OH-terminated amorphous HfO2 (6.7 OH nm⁻²), Nb atom (bonded to 5 Cl, and to O of the surface) of intact adsorbed NbCl5, adsorbed at a surface density of 0.84 × 10¹⁴ per cm² by r2SCAN ΔSCF on r2SCAN+rVV10 geometries (remark: its lab check passed, but had no case like this; one small patch, and a learned potential made the glass; its calibration, in a metal, may not carry over; a bond of the surface opens; less sure, as electrons probably drifted into a level that the hole pulls down; less sure for a transition metal in a compound) => Nb 3d5/2 BE (vs. E_vac of the adsorbate-free surface, one-point calibration to experiment) 212.03 eV